Calculated properties

tetragonal Sn₂GeSiO₈ [No. 82] was studied in DFT-PBEsol (remark: doubtful: it includes the strain energy of another functional's geometry), where its ΔEf equals -1.78 eV atom⁻¹.
vacancy-ordered double perovskite Rb₂SnBr₆ [No. 225] was studied in DFT-PBEsol, where its ΔEf equals -1.36 eV atom⁻¹.
Within rVV10, trigonal WMo₃Se₄Te₄ [No. 156] is found to have a ΔEf of -0.33 eV atom⁻¹.
Within DFT-PBE, SnSb2S2Te2 [I-4m2] is found to have a ΔEf of -0.05 eV atom⁻¹.